- Rh$_{14}$Sr$_5$B$_{10}$ in Fmmm, orthorhombic: GGA-PBEsol ħω_p,a 2.8 eV, plasma frequency along the b axis 2.3 eV, ħω_p,c 2.1 eV
- Ti$_5$Ga$_2$N$_3$ in R-3m, rhombohedral: r²SCAN phonon energy ħω below which 50% of the resistivity ρ(77 K) arises 21 meV
- Ca4P2O in I4/mmm: r²SCAN thermal pressure coefficient along the a axis at 300 K 2.6 MPa/K, ∂P$_b$/∂T at constant strain at 300 K 2.6 MPa/K, temperature derivative of thermal pressure in the c direction at 300 K 3.7 MPa/K
- Cu8Fe2O5(PO4)4 in C2: r2SCAN+U and HSE06 electronic part of the relative permittivity (ε$_{el}$) 3.59, ionic dielectric constant ε$_{ion}$ 8.04, refractive index n 1.89, birefringence 0.035, reflectance R (hν < E$_g$) 0.096, electronic polarizability α$_e$ 45.9 Å³ per formula unit
- MgBa$_2$As$_2$ in Cmc2$_1$, orthorhombic, p-type carriers: HSE06 with spin–orbit coupling thermoelectric power (TEP) at 300 K with doping of 1e+18 per cubic centimetre 439 uV/K, thermoelectric power (TEP) at 300 K with doping of 1e+19 per cubic centimetre 249 uV/K, thermoelectric power (TEP) at 300 K with doping of 1e+20 per cubic centimetre 109 uV/K, thermoelectric power (TEP) at 300 K with doping of 1e+21 per cubic centimetre 35 uV/K
- RhSbS$_4$ in C2/m, monoclinic: HSE06 with spin–orbit coupling intrinsic carrier conc. (T = 900 K) 1e+16 per cm³
- HoVO4 in I41/amd, at 600 K: r²SCAN upper cut-off frequency enclosing 50% of the integrated spectral thermal conductivity κ(ω) for 100 nm grains 73 cm⁻¹, upper cut-off frequency enclosing 90% of the integrated spectral thermal conductivity κ(ω) for 100 nm grains 322 cm⁻¹
- Heusler SnNbCo$_2$: r²SCAN one-dimensional rms displacement of Co atoms at 298 K 0.072 angstrom, one-dimensional rms displacement of Nb atoms at 298 K 0.062 angstrom, one-dimensional rms displacement of Sn atoms at 298 K 0.064 angstrom